Computed values

clean (111) surface of copper in comparison with amorphous Al2O3 bearing 7.2 OH per square nanometer, initial uptake of trimethylaluminium after the inhibitor (dimethylamino)trimethylsilane (100 Pa; a full layer wherever it stays), precursor pressure of 10 Pa
functional: transition-state theory on optB88-vdW//r2SCAN+rVV10 (no better than guessing on published processes)
remark: r2SCAN+rVV10 missed its lab check on sticking probabilities; first steps on ideal surfaces, not a film's selectivity; one patch of a glass that a learned potential made; the limits are for a further step that takes 1 s or no time; the slab has a lower form; this approach missed its lab check on selectivity
lower bound on the orders of magnitude by which uptake is faster on Cu(111) than on Al2O3 at 150 °C: -6.3
upper bound on log10 of the uptake-rate ratio, Cu(111) to Al2O3, at 150 °C: 2.4